| formula | symmetry | case | functional | remark | result |
|---|---|---|---|---|---|
| C22H17N | C2 | at a pressure of 1 GPa | non-SCC DFTB+LJ (tight binding) | - | calculated direct gap E_g,dir 3.571 eV |
| TlY3 | Pm-3m | under biaxial strain of +1.5% in the (111) plane | OFR2 | - | average volume per atom 28.3 Å^3/atom |
| Al4SnGeTe2 | I-4 | +1.2% uniaxial strain along [110] | HSE06 hybrid DFT | - | average volume per atom 28.7 Å^3/atom |
| NiTeMoO6 | P21212 | - | r2SCAN meta-GGA | not the ground state | largest atomic spin magnetic moment 1.693 Bohr magnetons |
| Al8Cu3Ru | C222 | - | MACE-MPA-0 (machine-learned potential) | - | bulk modulus 119 GPa |
| Pb12SnSi | R3m | - | DFT-LDA | - | DOS within ~0.4 eV of E_F 0.300 states/eV per atom |
| Y2Ta3S6 | R32 | - | PET-MAD-S 1.6 (machine-learned potential) | - | C44 83.68 GPa; isotropic Poisson ratio (VRH) 0.242; longitudinal wave velocity of the polycrystalline aggregate 5.315 km/s; transverse acoustic velocity v_T in polycrystalline form 3.100 km/s; Debye temperature derived from elastic moduli 383.6 K |
| cubic pyrochlore lead pyrotantalate | - | - | HSE06 hybrid DFT | - | enthalpy of formation -2.32 eV atom⁻¹ |